Computed values

Q: What does DFT (r2SCAN) give for rhombohedral InGaZnO4 (R3m) with Sn substituting for 25% of the Zn (3.1×10²¹ dopants per cm³) (crystalline, separate Ga and Zn layers, periodic dopants (q = 0), undoped r2SCAN cell, w/o SOC) (remark: not checked against measurements)?
A: The shift of the lowest VBM sublevel (doped − undoped) is -0.674 eV, the spectral weight w of the lowest-lying state split from the VB edge is 16 %, the doping shift ΔEv of the second-lowest-energy component of the split VB edge is -0.390 eV and the second-lowest-sublevel spectral weight of the split valence band edge Ev is 67 %.

Task: estimate the LAK on r2SCAN geometries result for 4H-SiC (P63mc) with Ge on 1.56% of the C sites (7.6×10²⁰ cm⁻³) (periodic array of neutral dopants, site beside 4 Si (quasi-cubic), at the undoped r2SCAN lattice, site symmetry 3m, no spin-orbit coupling) (remark: not checked against measurements; another form is close in energy, and other methods may prefer it; the valence band edge is ill-defined).
Answer: shift of the lowest VBM sublevel (doped − undoped) -0.173 eV, spectral weight w of the lowest-lying state split from the VB edge 63 %, doping shift ΔEv of the second-lowest-energy component of the split VB edge 0.453 eV and second-lowest-sublevel spectral weight of the split valence band edge Ev 34 %